We ran PBEsol on Ga substituting for Pb (site 1 of 2) in MgPb4Se5 (space group C2/m) (1 in 12) and found that its substitutional energy is 0.75 eV.
When L21 TiPd2Al is calculated with SOGGA, the electronic density of states near the Fermi level (within about 0.2 eV) is 0.845 states/eV per atom and the avg. Fermi velocity vF is 3.011 10⁵ m/s.
We ran EAM (force field) on CoCu (space group Pmma, orthorhombic) and found that its mean atomic volume is 11.5 Å3/atom.
We ran HSE06 on hafnium substituting for scandium (Hf_Sc) (14-fold site) in Sc4PtPd2Zn (space group R-3m, rhombohedral) (substitution level 1/16) and found that its electronic density of states near the Fermi level (within about 0.4 eV) is 0.519 states/eV per atom.